La2Au (space group Pnnm), on the lattice of La2Ir | rev-vdW-DF2 | density of states within about 0.4 eV of the Fermi level 1.602 states/eV per atom
Rh4NiAu (space group P4/mmm) | MACE-MPA-0 (machine-learned potential) | volume 14.3 Å³ per atom
Zr3NbGa2N2 (space group P3m1) | r²SCAN+SOC | calculated band gap 0.00 eV
BeMgSe2 (space group C2) | HSE | calculated band gap 3.72 eV
VNi2 (space group Cmcm) | r²SCAN | net magnetic moment 0.22 μB per atom
LaPdIn2Si (space group Imm2) | optB88-vdW | volume 22.9 Å³ per atom
V2Ru (space group P4/mmm) | HSE | lowest optical phonon at the zone centre (negative if imaginary) 85.18 cm⁻¹
MoBr6 (space group R-3), at 4 GPa | HSE | calculated band gap 0.42 eV